Simulation summary

Calculations on Zr4MoPd in P4/mmm with HSE06 hybrid DFT (remark: doubtful: it includes the strain energy of another functional's geometry) yield a ΔE_f of -0.21 eV/atom.

With RPA@r²SCAN, we obtain for cubic perovskite BaMoO3 a ΔE_f of -2.57 eV/atom. Measurements on it find a formation enthalpy of -289 kcal/mol (298 K).

Calculations on tetragonal AgAu4Ni in P4/mmm with OFR2 yield a ΔE_f of 0.01 eV/atom.

Calculations on orthorhombic Mn3Mo2Nb3Ta3W in Imm2 with DFT-LDA (remark: doubtful: it includes the strain energy of another functional's geometry) yield a ΔE_f of -0.09 eV/atom.

Calculations on MgAuCu2 in I4/mmm with TPSS yield a ΔE_f of -0.19 eV/atom.

Calculations on rhombohedral Hf2InN in R-3m with r2SCAN meta-GGA yield a ΔE_f of -1.09 eV/atom.

With WC, we obtain for orthorhombic C2N4SrZn in Cmcm (remark: doubtful: it includes the strain energy of another functional's geometry) a ΔE_f of -0.50 eV/atom.

With optB88-vdW, we obtain for rhombohedral In3N7Sc4 in R3m (remark: doubtful: it includes the strain energy of another functional's geometry) a ΔE_f of -1.14 eV/atom.

Calculations on rhombohedral AsF3O4Sn3 in R3 with SevenNet-l3i5 (machine-learned potential) yield a ΔE_f of -1.71 eV/atom.

Calculations on trigonal Ca2Se3Sr in P-3m1 with HSE06 hybrid DFT (remark: doubtful: it includes the strain energy of another functional's geometry) yield a ΔE_f of -2.22 eV/atom.

Calculations on trigonal Cu3SbZn2 in P-3m1 with SevenNet-l3i5 (machine-learned potential) yield a ΔE_f of 0.02 eV/atom.

Calculations on rhombohedral Fe2GaNi2 in R-3m with SevenNet-0 (machine-learned potential) yield a ΔE_f of -0.19 eV/atom.

With DFT (PBEsol), we obtain for ZrNbWAl9 in Fmm2 a ΔE_f of -0.35 eV/atom.

Calculations on monoclinic CdGeLi2S3Se in Cm with optPBE-vdW yield a ΔE_f of -0.94 eV/atom.

With DFT (PBEsol), we obtain for Mg2Sc2Cu3 in R-3m a ΔE_f of -0.14 eV/atom.

Calculations on rhombohedral IKO6Sr2 in R-3 with DFT-LDA yield a ΔE_f of -2.09 eV/atom.

With vdW-DF-cx, we obtain for monoclinic CaGa3Ge in Cm (remark: doubtful: it includes the strain energy of another functional's geometry) a ΔE_f of -0.34 eV/atom.

With MACE-MPA-0 (machine-learned potential), we obtain for cubic In6O12Sr4Te in I-43m a ΔE_f of -1.98 eV/atom.

Calculations on monoclinic AsMg2P3Si2 in C2 with DFT (PBEsol) yield a ΔE_f of -0.38 eV/atom.

With DFT (PBEsol), we obtain for MgZn5O6 in P-3m1 a ΔE_f of -1.59 eV/atom.

With DFT-LDA, we obtain for Sc2S in P63mc a ΔE_f of -1.40 eV/atom.

With RPA@r²SCAN, we obtain for rhombohedral ClF2K in R-3m a ΔE_f of -1.74 eV/atom.

Calculations on TaRu2Cu in I-4m2 with MACE-MPA-0 (machine-learned potential) yield a ΔE_f of -0.06 eV/atom.

With PET-OMat-S (machine-learned potential), we obtain for ZrTiPd in Cmcm a ΔE_f of -0.44 eV/atom.

Calculations on Rb4SSe in P4/mmm with PET-MAD-S 1.6 (machine-learned potential) yield a ΔE_f of -1.25 eV/atom.

Calculations on cubic CaF6Sn in Fm-3m with DFT-LDA yield a ΔE_f of -3.25 eV/atom.

With N12, we obtain for In3Ga2B2Bi7 in R3m (remark: doubtful: it includes the strain energy of another functional's geometry) a ΔE_f of 0.44 eV/atom.

With MACE-MPA-0 (machine-learned potential), we obtain for cubic Cd3Se4Zn in P-43m a ΔE_f of -0.65 eV/atom.

Calculations on GaAl2NP2 in P3m1 with r2SCAN meta-GGA yield a ΔE_f of -0.59 eV/atom.

With r²SCAN+SOC, we obtain for tetragonal HfNbSn in I4/mmm a ΔE_f of -0.36 eV/atom.

Calculations on monoclinic As2HgMgP2Sn2 in C2 with MACE-MPA-0 (machine-learned potential) yield a ΔE_f of -0.14 eV/atom.

Calculations on rhombohedral C3NTi3W in R3m with rMS-RPBEl (remark: doubtful: it includes the strain energy of another functional's geometry) yield a ΔE_f of -0.86 eV/atom.